Computed values

C10H13BrO2 in P21 / r²SCAN+rVV10 / hole mass (along b): 8.4 m_e / hole mass (at 13° from c): 17 m_e / hole mass (at 13° from the normal to the bc plane): 23 m_e
C22H30N4O12Zn3 in P-1 / r²SCAN+rVV10 / hole mass (along a): 2.9 m_e